formula  system  functional  remark  reverse activation barrier from the separately adsorbed products [eV]
CH₃CH₂I(ads) → CH₃CHI(ads) + H(ads) on Ru(0001) at a CH₂CHCHCH₂ precoverage of 2.0 nm⁻²  1.02 nm² surface supercell  r²SCAN+rVV10//rev-vdW-DF2  the same calculation in rev-vdW-DF2 missed its lab check on clean surfaces' barriers; an adsorbed state may be short-lived; only an estimate, as no saddle converged; further bonds break past the saddle; the top lies below the separated reactants or products  -0.92